DFT results

Q: What does DFT (r2SCAN) give for a neutral P vacancy (V_P) (site 3 of 7) in AlIn7P7As (Pm) (supercell size: 32 atoms, reference: pure elements)?
A: The ΔEf is 2.88 eV.

Task: estimate the r²SCAN+rVV10 result for a neutral Zn vacancy (V_Zn) in Ga2ZnO4 (Imma) (supercell size: 28 atoms, reference: pure elements).
Answer: ΔEf 6.07 eV

Q: What does DFT (r2SCAN) give for a neutral Sn interstitial in SnGe4O9 (C2) (28-atom cell, from the pure elements)?
A: The ΔEf is 1.42 eV.

Task: estimate the SevenNet-l3i5 (machine-learned potential) result for a neutral Ir vacancy in Hf3Ir2Au3 (P-62m) (24-atom cell, from the pure elements).
Answer: ΔEf 1.75 eV

Q: What does PET-OMAD-S (machine-learned potential) give for a neutral Zn-on-Au antisite (12-fold site) in LaAu9Zn3 (P-1) (26-atom cell, from the pure elements)?
A: The ΔEf is -0.13 eV.

Q: What does mBEEF give for a neutral Pd antisite on the Sn site (Pd_Sn) in SnPd2Ca (Pmmn) (supercell size: 32 atoms, reference: pure elements) (remark: doubtful: it includes the strain energy of another functional's geometry)?
A: The ΔEf is 1.39 eV.

Q: What does hybrid DFT (HSE06) give for a neutral S vacancy (V_S) in Sc4SeS2 (R-3m) (supercell size: 28 atoms, reference: pure elements) (remark: doubtful: it includes the strain energy of another functional's geometry)?
A: The ΔEf is 4.55 eV.

Q: What does hybrid DFT (HSE06) give for a neutral Pt antisite on the Al site (Pt_Al) in Al3PtTa2 (R-3m) (supercell size: 24 atoms, reference: pure elements) (remark: doubtful: it includes the strain energy of another functional's geometry)?
A: The ΔEf is -0.07 eV.

Task: estimate the MACE-MPA-0 (machine-learned potential) result for a neutral Sc vacancy (V_Sc) in GaScN2 (R-3m) (supercell size: 28 atoms, reference: pure elements).
Answer: ΔEf 5.02 eV

Q: What does r²SCAN+D4 give for a neutral Au vacancy in Ba2AuCu (Amm2) (24-atom cell, from the pure elements) (remark: doubtful: it includes the strain energy of another functional's geometry)?
A: The ΔEf is 1.86 eV.

Q: What does MACE-MPA-0 (machine-learned potential) give for a neutral Cd-on-In antisite (6-fold site) in Cd3In2GeO8 (Cm) (28-atom cell, from the pure elements)?
A: The ΔEf is 2.38 eV.

Task: estimate the DFT (r2SCAN) result for a neutral Na vacancy (V_Na) in NbNaS6 (Cc) (supercell size: 32 atoms, reference: pure elements).
Answer: ΔEf 3.01 eV

Q: What does hybrid DFT (HSE06) give for a neutral Cr-on-Ti antisite (site 2 of 2) in Ti4VCrN6 (C2/m) (24-atom cell, from the pure elements) (remark: doubtful: it includes the strain energy of another functional's geometry)?
A: The ΔEf is 2.28 eV.

Q: What does hybrid DFT (HSE06) give for a neutral Ga antisite on the As site (Ga_As) (site 1 of 3) in Al5GaAs4Sb2 (P2) (supercell size: 24 atoms, reference: pure elements) (remark: doubtful: it includes the strain energy of another functional's geometry)?
A: The ΔEf is 2.73 eV.

Q: What does MACE-MPA-0 (machine-learned potential) give for a neutral vanadium interstitial in In3VMg2S8 (R-3m) (supercell size: 28 atoms, reference: pure elements)?
A: The ΔEf is 0.46 eV.

Q: What does DFT (PBEsol) give for a neutral Bi interstitial in CsRbCa2Bi2 (P4mm) (24-atom cell, from the pure elements)?
A: The ΔEf is 1.03 eV.

Q: What does DFT (PBEsol) give for a neutral H interstitial (H_i) in NiPd7 (Fm-3m) (supercell of 32 atoms, under nickel-rich conditions)?
A: The ΔEf is -0.25 eV.

Q: What does DFT (r2SCAN) give for a neutral Cu interstitial (Cu_i) in CuAu6Pd (P4/mmm) (supercell size: 32 atoms, reference: pure elements)?
A: The ΔEf is 2.10 eV.

Q: What does DFT (r2SCAN) give for a neutral H interstitial (H_i) in BiMgBa2O6 (Fm-3m) (supercell size: 30 atoms, reference: pure elements)?
A: The ΔEf is -1.98 eV.

Task: estimate the DFT (r2SCAN) result for a neutral Sc vacancy in Sc2AgGa (Fm-3m) (32-atom cell, from the pure elements).
Answer: ΔEf 2.19 eV

Q: What does mBEEF give for a neutral H interstitial (H_i) in InPd2O4 (I4_1/a) (supercell size: 28 atoms, reference: pure elements) (remark: doubtful: it includes the strain energy of another functional's geometry)?
A: The ΔEf is -0.54 eV.

Q: What does DFT (r2SCAN) give for a neutral Si antisite on the Sn site (Si_Sn) in SnGe5Si2 (Pm) (supercell size: 32 atoms, reference: pure elements)?
A: The ΔEf is -0.35 eV.

Q: What does MACE-MPA-0 (machine-learned potential) give for a neutral Ge vacancy (5-fold site) in Ba2Pt4NiGe3 (P-4m2) (30-atom cell, from the pure elements)?
A: The ΔEf is 1.35 eV.

Q: What does OFR2 give for a neutral Mg vacancy (V_Mg) in Au4YMg2Sr (R-3m) (supercell size: 32 atoms, reference: pure elements) (remark: doubtful: it includes the strain energy of another functional's geometry)?
A: The ΔEf is 1.43 eV.

Q: What does DFT (r2SCAN) give for a neutral H interstitial (H_i) in Th3P4-type Th3Sb4 (supercell of 28 atoms, under antimony-rich conditions) (remark: doubtful)?
A: The ΔEf is 0.66 eV.

Q: What does DFT (r2SCAN) give for a neutral Ni antisite on the Pt site (Ni_Pt) (next to 6 Ni and 6 Pt) in Ni3Pt4Co (C2/m) (supercell size: 24 atoms, reference: pure elements)?
A: The ΔEf is 0.29 eV.

Task: estimate the DFT (r2SCAN) result for a neutral W antisite on the In site (W_In) in InPt6W (P4/mmm) (supercell size: 32 atoms, reference: pure elements).
Answer: ΔEf 2.46 eV

Task: estimate the hybrid DFT (HSE06) result for a neutral Pt vacancy (V_Pt) (next to 10 Pt and 2 Te) in Pt8Te (I4/mmm) (supercell of 27 atoms, under platinum-rich conditions) (remark: doubtful: it includes the strain energy of another functional's geometry).
Answer: ΔEf 0.13 eV

Task: estimate the DFT (LDA) result for a neutral Bi vacancy (V_Bi) (site 3 of 3) in Bi4Pd3CaBa2 (P-4m2) (supercell size: 30 atoms, reference: pure elements) (remark: doubtful: it includes the strain energy of another functional's geometry).
Answer: ΔEf 2.17 eV

Task: estimate the DFT (r2SCAN) result for a neutral Fe antisite on the Mo site (Fe_Mo) in Mo2FeKO8 (P-3) (supercell size: 36 atoms, reference: pure elements) (remark: doubtful: two programs disagree under PBEsol).
Answer: ΔEf 5.56 eV

Q: What does BEEF-vdW give for a neutral Zn vacancy (V_Zn) (site 3 of 3) in ZnO (R3m) (supercell of 24 atoms, under oxygen-rich conditions) (remark: doubtful: it includes the strain energy of another functional's geometry)?
A: The ΔEf is 2.32 eV.

Task: estimate the hybrid DFT (HSE06) result for a neutral Ni vacancy (V_Ni) in AlNi2O4 (I4_1/amd) (supercell size: 28 atoms, reference: pure elements) (remark: doubtful: it includes the strain energy of another functional's geometry).
Answer: ΔEf 4.26 eV